Computed values

r²SCAN gives IrMoNi (Imm2) a resistivity times mean free path along worst axis of 19.1 ×10⁻¹⁶ Ω m².
r²SCAN gives BaZn5 (P6/mmm) a resistivity times mean free path along worst axis of 14.9 ×10⁻¹⁶ Ω m².
r²SCAN predicts that Mo5TiV4 (P4/mmm) has a resistivity times mean free path along worst axis of 8.80 ×10⁻¹⁶ Ω m².
r²SCAN gives Ge2MnZr2 (P4/mbm) a resistivity times mean free path along worst axis of 26.7 ×10⁻¹⁶ Ω m² and a spin polarisation of current of 0.0 %.
r²SCAN predicts that Fe4GaV (C2/m) has a resistivity times mean free path along worst axis of 17.3 ×10⁻¹⁶ Ω m² and a spin polarisation of current of 55 %.
r²SCAN predicts that ScMgNi (Cmcm) has a resistivity times mean free path along worst axis of 13.9 ×10⁻¹⁶ Ω m².
r²SCAN predicts that Mg4Pd2Zn (P4/mmm) has a resistivity times mean free path along worst axis of 13.3 ×10⁻¹⁶ Ω m².
r²SCAN predicts that YMgRh2 (P4/mmm) has a resistivity times mean free path along worst axis of 15.9 ×10⁻¹⁶ Ω m².
r²SCAN gives Al2Au4SrZn (R-3m) a resistivity times mean free path along worst axis of 29.8 ×10⁻¹⁶ Ω m².
r²SCAN predicts that Ba2Pd6ZnGa (C2/m) has a resistivity times mean free path along worst axis of 30.5 ×10⁻¹⁶ Ω m².
r²SCAN predicts that Mg5Ag4Zn2 (P-1) has a resistivity times mean free path along worst axis of 14.2 ×10⁻¹⁶ Ω m².
r²SCAN predicts that Ag2Ba3Si4 (C2/m) has a resistivity times mean free path along worst axis of 83.0 ×10⁻¹⁶ Ω m² and a spin polarisation of current of -1 %.
r²SCAN predicts that ScPd2Au8 (C2/m) has a resistivity times mean free path along worst axis of 18.5 ×10⁻¹⁶ Ω m².
r²SCAN predicts that HgO6Pd2Pt (Cmmm) has a resistivity times mean free path along worst axis of 532 ×10⁻¹⁶ Ω m².
r²SCAN gives As4La2PdRh3 (P-4m2) a resistivity times mean free path along worst axis of 36.0 ×10⁻¹⁶ Ω m² and a spin polarisation of current of 9 %.
r2SCAN+rVV10 gives Bi2CaGa (P4/nmm) a resistivity times mean free path along worst axis of 111 ×10⁻¹⁶ Ω m².
r²SCAN gives HfNi7P2 (I4/mmm) a resistivity times mean free path along worst axis of 40.5 ×10⁻¹⁶ Ω m².
r²SCAN predicts that Ca2In2La2N (I41/amd) has a resistivity times mean free path along worst axis of 132 ×10⁻¹⁶ Ω m².
r²SCAN predicts that Ir3Sc4Zn (R-3m) has a resistivity times mean free path along worst axis of 19.8 ×10⁻¹⁶ Ω m².
r²SCAN gives Ba7Al4Sn9 (Fmm2) a resistivity times mean free path along worst axis of 127 ×10⁻¹⁶ Ω m².
r²SCAN predicts that Ir9PtW2 (P4/mmm) has a resistivity times mean free path along worst axis of 19.6 ×10⁻¹⁶ Ω m².
r²SCAN predicts that Sc2Si3Zn6 (P-62m) has a resistivity times mean free path along worst axis of 46.5 ×10⁻¹⁶ Ω m².
r²SCAN predicts that In2MnNi9 (P4/mmm) has a resistivity times mean free path along worst axis of 13.1 ×10⁻¹⁶ Ω m² and a spin polarisation of current of 50 %.
r²SCAN predicts that Hf2Pt4Zn3 (C2/m) has a resistivity times mean free path along worst axis of 37.7 ×10⁻¹⁶ Ω m².